| Compound | Case | Method | Core-level Pt 4f7/2 binding energy (from the Fermi level, calibrated to one measured line) [eV] | Core-level Pt 4f7/2 binding-energy shift (relative to the substrate's own line) [eV] | Initial-state part of the Pt 4f7/2 shift (relative to the substrate's own line) [eV] | Final-state (screening) part of the Pt 4f7/2 shift (relative to the substrate's own line) [eV] |
|---|---|---|---|---|---|---|
| Pt(111) with one fcc-bound O atom per four top-layer Pt atoms (2×2 periodicity) | surface Pt atom (bonded to 12 Pt; 3.5 Å below the surface's top heavy atom; one of 16 alike) | r2SCAN ΔSCF on r2SCAN+rVV10 geometries | 70.99 | -0.07 | -0.04 | -0.03 |